First-principles data

Crystal; Symmetry; System; Functional; Remark; Result
RuSi; Pm-3m; in tension along [110], other stresses relaxed; DFT-r2SCAN; past the first instability in r2SCAN; "strain energy (at 7.5% tensile strain) 51.9 meV/atom; strain energy (at 10% tensile strain) 90.1 meV/atom; strain energy (at 12.5% tensile strain) 135.6 meV/atom; strain energy (at 15% tensile strain) 186.3 meV/atom; strain energy (at 17.5% tensile strain) 240.6 meV/atom; strain energy (at 20% tensile strain) 297.2 meV/atom"
cubic Au; Fm-3m; in shear on (110) along [001], other stresses relaxed; DFT-r2SCAN; past the first instability in r2SCAN; "strain energy (at 10.5% shear strain) 12.7 meV/atom; strain energy (at 12.2% shear strain) 16.5 meV/atom; strain energy (at 14% shear strain) 20.3 meV/atom; strain energy (at 15.8% shear strain) 24.1 meV/atom; strain energy (at 17.5% shear strain) 27.7 meV/atom"